Simulation summary

Compound	Space group	System	experiment	Method	Remark	Magnetic moment per atom [Bohr magnetons per atom]
Pt₂FePd₅	#139	-	-	HSE06	-	0.77
Mg2Co3As	R-3m	-	-	LDA	-	0.31
MnV2O4	Fd-3m	on the lattice of ZnV2O4	unstrained MnV2O4 (spinel, Fd-3m): saturation moment per atom 0.3 μB	WC	-	1.22
FeIr₃	#166	-	-	r2SCAN	doubtful: two programs disagree under PBEsol	0.92
ZrCuSiAs-type CeCuOSe	-	using the CeCuOTe cell parameters	-	PBEsol	-	0.25
BaFeSeO₆	#149	-	-	TASK	-	0.22
L10 MnNi	#123	-	-	r²SCAN+SOC	-	2.39
Ni3Sn	Pm-3m	on the lattice of Ni3Ga	-	WC	-	0.00
Gd₃C	#71	-	-	r2SCAN	-	5.96
Ti₃V₂CrN₆	#12	-	-	PBEsol	-	0.14
1T-VS₂	-	-	-	optB86b-vdW	-	0.19
Ba₂V₃O₉	#4	(001) plane strained biaxially by +0.5%	-	BEEF-vdW	-	0.07
Cs₂PuCl₆	#164	(11-20) plane strained biaxially by +2.4%	-	PBEsol+U+SOC	-	0.41
MnInAl₂	#139	-	-	LAK	-	0.81
Co8Al3C	P422	-	-	rSCAN	-	0.92
Co₂PdPt₅	#139	uniaxial [001] strain of -1.2%	-	LDA (VWN)	-	0.69